First-principles data

hexagonal GaInO3 (P6_3/mmc, hexagonal) | r2SCAN with HSE06 band edges | p-type limit of E_F − E_V 1.22 eV | n-type doping limit (E_CBM − E_F) -1.59 eV
ZnLaSbO (P4/nmm, tetragonal) | r2SCAN with HSE06 band edges | p-type limit of E_F − E_V -1.03 eV | n-type doping limit (E_CBM − E_F) 0.00 eV
Na3SbO3 (I-43m, cubic) | r2SCAN with HSE06 band edges (remark: only lower bounds) | p-type limit of E_F − E_V 0.30 eV | n-type doping limit (E_CBM − E_F) 0.35 eV
chalcopyrite AgInS2 (I-42d) | r2SCAN with HSE06 band edges | p-type limit of E_F − E_V 0.08 eV | n-type doping limit (E_CBM − E_F) -0.18 eV
CdZnTe2 (Cm) | r2SCAN+rVV10 with HSE06 band edges | p-type limit of E_F − E_V -0.45 eV | n-type doping limit (E_CBM − E_F) 0.10 eV
ThK2SeS2 (C2/m, monoclinic) | r2SCAN+rVV10 with HSE06 band edges | p-type limit of E_F − E_V 0.86 eV | n-type doping limit (E_CBM − E_F) -0.01 eV
BeSnAsP (I212121) | r2SCAN with HSE06 band edges | p-type limit of E_F − E_V -0.24 eV | n-type doping limit (E_CBM − E_F) 0.07 eV
Ba2AgSb (Fm-3m) | r2SCAN+rVV10 with HSE06 band edges | p-type limit of E_F − E_V 0.41 eV | n-type doping limit (E_CBM − E_F) -0.12 eV
Zn2CaAs2 (P-3m1, trigonal) | r2SCAN with HSE06 band edges | p-type limit of E_F − E_V -1.09 eV | n-type doping limit (E_CBM − E_F) 0.29 eV
CuY3O6 (P-1, triclinic) | r2SCAN with HSE06 band edges (remark: only lower bounds) | p-type limit of E_F − E_V 0.53 eV | n-type doping limit (E_CBM − E_F) -0.10 eV
Ba2InO3F (P4/nmm) | r2SCAN with HSE06 band edges | p-type limit of E_F − E_V 0.49 eV | n-type doping limit (E_CBM − E_F) 1.20 eV
AlGeO3 (P-31m) | r2SCAN with HSE06 band edges | p-type limit of E_F − E_V 2.01 eV | n-type doping limit (E_CBM − E_F) 0.89 eV
lithium triniobate (LiNb3O8) (Cmcm, orthorhombic) | r2SCAN with HSE06 band edges | p-type limit of E_F − E_V 2.25 eV
Hf3CeO8 (P-1, triclinic) | r2SCAN with HSE06 band edges (remark: only lower bounds) | p-type limit of E_F − E_V 1.38 eV
cristobalite-type boron arsenate | r2SCAN with HSE06 band edges (remark: only lower bounds) | p-type limit of E_F − E_V 1.67 eV | n-type doping limit (E_CBM − E_F) 1.48 eV
spinel ZnIn2O4 (Fd-3m) | r2SCAN with HSE06 band edges | p-type limit of E_F − E_V 2.05 eV | n-type doping limit (E_CBM − E_F) -0.92 eV
Al2Cu2SeS3 (C2, monoclinic) | r2SCAN with HSE06 band edges | p-type limit of E_F − E_V -0.09 eV | n-type doping limit (E_CBM − E_F) 1.33 eV
NbSe2Cl2 (P-1, triclinic) | r2SCAN+rVV10 with HSE06 band edges (remark: only lower bounds) | p-type limit of E_F − E_V -1.02 eV | n-type doping limit (E_CBM − E_F) 0.21 eV
Pt4ZrHf2Sb4 (I-42m, tetragonal) | r2SCAN with HSE06 band edges | p-type limit of E_F − E_V 0.28 eV | n-type doping limit (E_CBM − E_F) -0.04 eV
tetragonal barium yttrium tantalate | r2SCAN with HSE06 band edges | p-type limit of E_F − E_V 1.16 eV | n-type doping limit (E_CBM − E_F) 0.14 eV
ordered Mg0.75Zn0.25O (Cmmm, orthorhombic) | r2SCAN with HSE06 band edges (remark: only lower bounds) | p-type limit of E_F − E_V 0.47 eV | n-type doping limit (E_CBM − E_F) 1.12 eV
Ruddlesden-Popper Al2La2SrO7 | r2SCAN with HSE06 band edges | p-type limit of E_F − E_V 1.49 eV | n-type doping limit (E_CBM − E_F) 0.13 eV
magnesium tantalate (MgTa2O6) (P4_2/mnm, tetragonal) | r2SCAN with HSE06 band edges (remark: only lower bounds) | p-type limit of E_F − E_V 1.76 eV | n-type doping limit (E_CBM − E_F) 0.18 eV
α-sodium antimony disulfide | r2SCAN with HSE06 band edges | p-type limit of E_F − E_V -0.26 eV | n-type doping limit (E_CBM − E_F) 0.55 eV